When Ge diffusion along the Σ7(321)[-111] STGB in fcc Au is calculated with DFT-PBEsol (remark: the same calculation in r2SCAN missed its lab check), the sum of migration energy along [-111] and any defect formation energy is 0.94 eV and the sum of migration energy along [1-45] and any defect formation energy is 0.94 eV. When Ir self-diffusion along the Σ5 (310)[001] symmetrical tilt grain boundary in face-centred cubic Ir is calculated with DFT (r2SCAN) (remark: this method missed its lab check), the sum of migration energy along [001] and any defect formation energy is 2.15 eV, the sum of migration energy along [1-30] and any defect formation energy is 2.09 eV and the change in diffusion activation energy from bulk to boundary (direction of lowest activation energy) is -2.24 eV. We ran DFT-PBEsol on Sb diffusion along the Σ5 (310)[001] symmetric tilt grain boundary in fcc Cu (remark: the same calculation in r2SCAN missed its lab check) and found that its sum of migration energy along [001] and any defect formation energy is 1.41 eV and its sum of migration energy along [1-30] and any defect formation energy is 1.50 eV. We ran DFT (r2SCAN) on ruthenium self-diffusion along the symmetric [1-100] tilt grain boundary on the (11-22) plane in hcp Ru (remark: this method missed its lab check) and found that its sum of migration energy along [1-100] and any defect formation energy is 4.16 eV, its sum of migration energy along [11-2-3] and any defect formation energy is 3.41 eV and its change in diffusion activation energy from bulk to boundary (direction of lowest activation energy) is -1.86 eV. When Al self-diffusion along the Σ7 (321)[-111] symmetric tilt grain boundary in fcc Al is calculated with DFT-PBEsol (remark: the same calculation in r2SCAN missed its lab check), the sum of migration energy along [-111] and any defect formation energy is 0.76 eV, the sum of migration energy along [1-45] and any defect formation energy is 0.76 eV and the change in diffusion activation energy from bulk to boundary (direction of lowest activation energy) is -0.63 eV. When Ir self-diffusion along the coincidence interface of Ir(111) with N-terminated TiN(111) (matched at 16:13 surface cells, rotated by 13.9°, TiN strained by 0.8% and 0.8%) is calculated with DFT-PBEsol (remark: the same calculation in r2SCAN missed its lab check; an idealized interface), the sum of migration energy along [-101] and any defect formation energy is 1.59 eV, the sum of migration energy along [1-21] and any defect formation energy is 1.59 eV and the change in diffusion activation energy from bulk to boundary (direction of lowest activation energy) is -3.11 eV. When migration of H along a Σ3 [1-10](111) symmetric tilt grain boundary in fcc-Rh is calculated with DFT (r2SCAN) (remark: this method missed its lab check), the sum of migration energy along [1-10] and any defect formation energy is 0.36 eV, the sum of migration energy along [11-2] and any defect formation energy is 0.36 eV, the change in diffusion activation energy from bulk to boundary (direction of lowest activation energy) is -0.01 eV and the Qgb,min − Q_bulk + E_seg is -0.01 eV. We ran DFT (r2SCAN) on O diffusion along the Σ3 (110) twist grain boundary in bcc Mo (remark: this method missed its lab check) and found that its sum of migration energy along [1-12] and any defect formation energy is 0.97 eV and its sum of migration energy along [1-1-1] and any defect formation energy is 1.05 eV. When N diffusion along the coincidence interface of Rh(111) with Ti-terminated TiN(111) (matched at 16:13 surface cells, rotated by 13.9°, TiN strained by -0.4% and -0.4%) is calculated with DFT-PBEsol (remark: the same calculation in r2SCAN missed its lab check; an idealized interface), the sum of migration energy along [-101] and any defect formation energy is 2.11 eV, the sum of migration energy along [1-21] and any defect formation energy is 2.11 eV, the change in diffusion activation energy from bulk to boundary (direction of lowest activation energy) is 0.71 eV and the Qgb,min − Q_bulk + E_seg is -1.32 eV. When Cu self-diffusion along the coincidence interface of Cu(111) with W(110) (matched at 10:8 surface cells, rotated by 5.3°, W strained by -0.3% and -2.3%) is calculated with DFT-PBEsol (remark: the same calculation in r2SCAN missed its lab check; an idealized interface), the sum of migration energy along [-101] and any defect formation energy is 1.95 eV, the sum of migration energy along [1-21] and any defect formation energy is 1.83 eV and the change in diffusion activation energy from bulk to boundary (direction of lowest activation energy) is -0.24 eV. We ran RPBE on C migration along a Σ3 [1-10](112) symmetric tilt boundary of bcc-W (remark: the same calculation in r2SCAN missed its lab check) and found that its sum of migration energy along [1-10] and any defect formation energy is 2.32 eV, its sum of migration energy along [11-1] and any defect formation energy is 2.54 eV, its change in diffusion activation energy from bulk to boundary (direction of lowest activation energy) is 0.84 eV and its Qgb,min − Q_bulk + E_seg is -0.71 eV. We ran RPBE on Ag self-diffusion along the Σ5 (310)[001] symmetrical tilt grain boundary in face-centred cubic Ag (remark: the same calculation in r2SCAN missed its lab check) and found that its sum of migration energy along [001] and any defect formation energy is 0.44 eV, its sum of migration energy along [1-30] and any defect formation energy is 0.62 eV and its change in diffusion activation energy from bulk to boundary (direction of lowest activation energy) is -0.75 eV. We ran DFT (r2SCAN) on S diffusion along the coincidence interface of Cu(111) with β-Si3N4(0001) (matched at 9:1 surface cells, rotated by 0°, Si3N4 strained by -0.3% and -0.3%) (remark: this method missed its lab check; an idealized interface; may depend on the cell's width) and found that its sum of migration energy along [-101] and any defect formation energy is 1.50 eV, its sum of migration energy along [1-21] and any defect formation energy is 1.50 eV, its change in diffusion activation energy from bulk to boundary (direction of lowest activation energy) is 0.03 eV and its Qgb,min − Q_bulk + E_seg is -0.92 eV. When Cu self-diffusion along the coincidence interface of Cu(111) with Ti(0001) (matched at 4:3 surface cells, rotated by 30°, Ti strained by -0.6% and -0.6%) is calculated with DFT-PBEsol (remark: the same calculation in r2SCAN missed its lab check; an idealized interface; metastable, as the host can rebuild around the defect), the sum of migration energy along [-101] and any defect formation energy is 1.47 eV and the sum of migration energy along [1-21] and any defect formation energy is 1.47 eV. When C diffusion along the coincidence interface of Rh(111) with β-Si3N4(0001) (matched at 25:3 surface cells, rotated by 30°, Si3N4 strained by 2% and 2%) is calculated with DFT (r2SCAN) (remark: this method missed its lab check; an idealized interface), the sum of migration energy along [-101] and any defect formation energy is 1.55 eV, the sum of migration energy along [1-21] and any defect formation energy is 1.55 eV, the change in diffusion activation energy from bulk to boundary (direction of lowest activation energy) is -0.06 eV and the Qgb,min − Q_bulk + E_seg is -0.95 eV. We ran RPBE on Cu self-diffusion along the coincidence interface of Cu(111) with C-terminated 3C-SiC(-1-1-1) (matched at 13:9 surface cells, rotated by 13.9°, SiC strained by -1.4% and -1.4%) (remark: the same calculation in r2SCAN missed its lab check; an idealized interface) and found that its sum of migration energy along [-101] and any defect formation energy is 0.97 eV and its sum of migration energy along [1-21] and any defect formation energy is 0.97 eV.